First-principles data

At the DFT-r2SCAN level, Ca2CuRhN2 (Pmmm) shows an EFG tensor eigenvalue V_zz for Ca of 3.01 ×10²¹ V/m², an EFG asymmetry parameter η at the Ca site of 0.06, an absolute value of the nuclear quadrupole coupling constant of calcium of 2.97 MHz, a maximum calcium nuclear quadrupole resonance (NQR) frequency of 0.637 MHz, an EFG tensor eigenvalue V_zz for Cu of -9.65 ×10²¹ V/m² and an EFG asymmetry parameter η at the Cu site of 0.46.

At the DFT-r2SCAN level, BaAgMgF7 (P2_1/c, #14) shows an EFG tensor eigenvalue V_zz for Ag of -2.25 ×10²¹ V/m², an EFG asymmetry parameter η at the Ag site of 0.21, an EFG tensor eigenvalue V_zz for Ba of -4.91 ×10²¹ V/m², an EFG asymmetry parameter η at the Ba site of 0.99, an absolute value of the nuclear quadrupole coupling constant of barium of 28.0 MHz and a maximum barium nuclear quadrupole resonance (NQR) frequency of 16.1 MHz.

At the r2SCAN+rVV10 level, Na2AgInI6 (R3, #146) shows an EFG tensor eigenvalue V_zz for Ag of 13.4 ×10²¹ V/m², an EFG asymmetry parameter η at the Ag site of 0.00, an EFG tensor eigenvalue V_zz for In of 0.96 ×10²¹ V/m², an EFG asymmetry parameter η at the In site of 0.00, an absolute value of the nuclear quadrupole coupling constant of indium of 18.0 MHz and a maximum indium nuclear quadrupole resonance (NQR) frequency of 3.00 MHz.

At the r2SCAN+U level, Ba2TaMoO6 (Fm-3m) shows an EFG tensor eigenvalue V_zz for O of 3.30 ×10²¹ V/m², an EFG asymmetry parameter η at the O site of 0.06, an absolute value of the nuclear quadrupole coupling constant of oxygen of 2.04 MHz and a maximum oxygen nuclear quadrupole resonance (NQR) frequency of 0.612 MHz.

At the r2SCAN+rVV10 level, Rb3SrIn3I8 (R-3m) shows an EFG tensor eigenvalue V_zz for Rb of -1.47 ×10²¹ V/m², an EFG asymmetry parameter η at the Rb site of 0.39, an absolute value of the nuclear quadrupole coupling constant of rubidium of 4.73 MHz, a maximum rubidium nuclear quadrupole resonance (NQR) frequency of 2.42 MHz, an EFG tensor eigenvalue V_zz for Sr of 0.36 ×10²¹ V/m² and an EFG asymmetry parameter η at the Sr site of 0.00.

According to DFT-r2SCAN, EuZn2 (Imma, #74) has an EFG tensor eigenvalue V_zz for Eu of 5.80 ×10²¹ V/m², an EFG asymmetry parameter η at the Eu site of 0.21, an absolute value of the nuclear quadrupole coupling constant of europium of 127 MHz, a maximum europium nuclear quadrupole resonance (NQR) frequency of 37.6 MHz, an EFG tensor eigenvalue V_zz for Zn of 2.32 ×10²¹ V/m² and an EFG asymmetry parameter η at the Zn site of 0.47.

According to DFT-r2SCAN, TaPd2Au6 (C2/m, #12) has an EFG tensor eigenvalue V_zz for Ta of -7.26 ×10²¹ V/m², an EFG asymmetry parameter η at the Ta site of 0.15, an absolute value of the nuclear quadrupole coupling constant of tantalum of 557 MHz, a maximum tantalum nuclear quadrupole resonance (NQR) frequency of 119 MHz, an EFG tensor eigenvalue V_zz for Pd of -4.90 ×10²¹ V/m² and an EFG asymmetry parameter η at the Pd site of 0.52.

At the DFT-r2SCAN level, CaLaNi2As2 (P-3m1, #164) shows an EFG tensor eigenvalue V_zz for Ca of -0.84 ×10²¹ V/m², an EFG asymmetry parameter η at the Ca site of 0.00, an absolute value of the nuclear quadrupole coupling constant of calcium of 0.831 MHz, a maximum calcium nuclear quadrupole resonance (NQR) frequency of 0.178 MHz, an EFG tensor eigenvalue V_zz for La of -4.79 ×10²¹ V/m² and an EFG asymmetry parameter η at the La site of 0.00.

According to DFT-r2SCAN, BaCoOS (Cmcm) has an EFG tensor eigenvalue V_zz for S of 5.69 ×10²¹ V/m², an EFG asymmetry parameter η at the S site of 0.94, an absolute value of the nuclear quadrupole coupling constant of sulfur of 9.54 MHz and a maximum sulfur nuclear quadrupole resonance (NQR) frequency of 5.43 MHz.

According to r2SCAN+rVV10, Cs2Pu3S6 (C2/m, #12) has an EFG tensor eigenvalue V_zz for Cs of -12.5 ×10²¹ V/m², an EFG asymmetry parameter η at the Cs site of 0.02, an absolute value of the nuclear quadrupole coupling constant of cesium of 1.04 MHz and a maximum cesium nuclear quadrupole resonance (NQR) frequency of 0.223 MHz.

At the r2SCAN+rVV10 level, Sr3Ni2Sb4 (C2/m) shows an EFG tensor eigenvalue V_zz for Ni of 3.90 ×10²¹ V/m², an EFG asymmetry parameter η at the Ni site of 0.56, an absolute value of the nuclear quadrupole coupling constant of nickel of 15.3 MHz and a maximum nickel nuclear quadrupole resonance (NQR) frequency of 8.03 MHz.

At the r2SCAN+rVV10 level, Tl3Y3HfTe8 (R-3m, #166) shows an EFG tensor eigenvalue V_zz for Tl of -4.71 ×10²¹ V/m², an EFG asymmetry parameter η at the Tl site of 0.34, an EFG tensor eigenvalue V_zz for Y of -1.07 ×10²¹ V/m², an EFG asymmetry parameter η at the Y site of 0.36, an EFG tensor eigenvalue V_zz for Hf of -4.29 ×10²¹ V/m² and an EFG asymmetry parameter η at the Hf site of 0.00.

At the DFT-r2SCAN level, Nb5Sb (Cmmm, #65) shows an EFG tensor eigenvalue V_zz for Sb of 2.61 ×10²¹ V/m², an EFG asymmetry parameter η at the Sb site of 0.46, an absolute value of the nuclear quadrupole coupling constant of antimony of 34.3 MHz and a maximum antimony nuclear quadrupole resonance (NQR) frequency of 9.90 MHz.

At the r2SCAN+rVV10 level, CaAgBi2 (P4/mmm) shows an EFG tensor eigenvalue V_zz for Ca of -0.37 ×10²¹ V/m², an EFG asymmetry parameter η at the Ca site of 0.00, an absolute value of the nuclear quadrupole coupling constant of calcium of 0.368 MHz, a maximum calcium nuclear quadrupole resonance (NQR) frequency of 0.079 MHz, an EFG tensor eigenvalue V_zz for Ag of -1.04 ×10²¹ V/m² and an EFG asymmetry parameter η at the Ag site of 0.00.

According to r2SCAN+rVV10, CsCeScS5 (Cmcm, #63) has an EFG tensor eigenvalue V_zz for Cs of 5.94 ×10²¹ V/m², an EFG asymmetry parameter η at the Cs site of 0.02, an absolute value of the nuclear quadrupole coupling constant of cesium of 0.493 MHz, a maximum cesium nuclear quadrupole resonance (NQR) frequency of 0.106 MHz, an EFG tensor eigenvalue V_zz for Sc of -1.25 ×10²¹ V/m² and an EFG asymmetry parameter η at the Sc site of 0.43.

According to DFT-r2SCAN, SrPdCu4 (F-43m, #216) has an EFG tensor eigenvalue V_zz for Sr of 0.00 ×10²¹ V/m², an EFG tensor eigenvalue V_zz for Pd of 0.00 ×10²¹ V/m², an EFG tensor eigenvalue V_zz for Cu of -4.03 ×10²¹ V/m², an EFG asymmetry parameter η at the Cu site of 0.00, an absolute value of the nuclear quadrupole coupling constant of copper of 21.4 MHz and a maximum copper nuclear quadrupole resonance (NQR) frequency of 10.7 MHz.